DFT results

Mo3Se4S2, freestanding sheet | r2SCAN+rVV10 | theoretical band gap E_g: 1.61 eV
ε-InSe (space group P-6m2), freestanding sheet, 3 layers | PBE+D3(BJ) | nearest-neighbor distance averaged over all atoms: 2.656 Å | out-of-plane distance between the outermost atoms: 21.97 Å | average spacing between neighboring layers: 8.301 Å
In4AlP3Sb2 (space group Cm), (010) surface, 8.5 Å film | r2SCAN+D3(BJ)-ATM | valence band maximum below the vacuum level: 5.24 eV
SnHfTi2S8 (space group C222) | DFT (PBE) (remark: doubtful) | electron effective mass m*: 0.38 m0
TaSSe (space group P63mc), freestanding sheet, 1 layer | DFT (LDA) | theoretical band gap E_g: 0.00 eV; vs experimental value: bulk TaSSe (1T, P-3m1): band gap = 0 eV (a metal, no gap)
MgZnTe2 (space group R3m), In substituting for Zn, 1 in 7 | DFT (PBEsol) | energy of substitution: 0.91 eV
Mg6Te5Se (space group P31m) | DFT (PBEsol) | bulk modulus K: 38 GPa
NaCl-type InTe, (110) slab, 15.6 Å film | DFT (PBE) | surface energy: 0.31 J m⁻²
C2As2Te (space group P-3m1) | PBE+D3(BJ) | electronic density of states near the Fermi level (within about 0.2 eV): 0.229 states/eV per atom
Mo2W (space group C2/m), (010) slab, 6.6 Å film | vdW-DF2 | WF: 4.48 eV
orthorhombic FeB4, (010) slab, 5.3 Å film | DFT (LDA) (remark: doubtful) | WF: 6.08 eV
Fe2GeSi (space group P21) | DFT (r2SCAN) | electronic density of states near the Fermi level (within about 0.2 eV): 0.768 states/eV per atom | electron spin polarization in an energy window around E_F: -49.53 % | largest single-site spin moment (m_max): 1.577 μ_B